DFT results

At the r2SCAN+U level, BiFeO₆PbTi [Imm2] shows a magnetic moment per atom of 0.00 μ_B/atom.
According to r2SCAN+rVV10, Ca₂CrN₄Si [C2] (remark: the magnetic order is undecided) has a magnetic moment per atom of 0.25 μ_B/atom.
At the r2SCAN+U level, Co₃Cs₃FeO₈ [P4̄] shows a magnetic moment per atom of 0.13 μ_B/atom.
At the DFT-HSE06 level, Cd₄O₅Sr [I4/m] shows a magnetic moment per atom of 0.00 μ_B/atom.
At the r2SCAN+U level, F₆MnRu [R3̄] (remark: the magnetic order is undecided) shows a magnetic moment per atom of 0.38 μ_B/atom.
According to r2SCAN+U, FeLaO₆Te [P312] has a magnetic moment per atom of 0.00 μ_B/atom.
According to DFT-PBE, BRh₆Ti₂ [Fm3̄m] has a magnetic moment per atom of 0.00 μ_B/atom.
At the r2SCANh level, trechmannite AgAsS₂ shows a magnetic moment per atom of 0.00 μ_B/atom.
At the DFT-r2SCAN level, Be₂Ir₂Y [I4/mmm] shows a magnetic moment per atom of 0.00 μ_B/atom.
According to DFT-r2SCAN, Hf2Rh2In [P4/mbm] has a magnetic moment per atom of 0.00 μ_B/atom.
According to r2SCAN+rVV10, GaNi [P2₁3] has a magnetic moment per atom of 0.00 μ_B/atom.
At the DFT-PBE level, CeCoB4 [Cmmm] shows a magnetic moment per atom of 0.00 μ_B/atom.
According to DFT-r2SCAN, Al₂CrO₁₁V₂ [Cm] has a magnetic moment per atom of 0.00 μ_B/atom.
At the DFT-r2SCAN level, MnP₂Sr₂ [P4/nmm] shows a magnetic moment per atom of 0.00 μ_B/atom.
According to DFT-r2SCAN, Br₄CuNa₂ [C2/m] has a magnetic moment per atom of 0.00 μ_B/atom.
At the HSEsol level, BaNaP₂Sc [I4̄m2] shows a magnetic moment per atom of 0.00 μ_B/atom.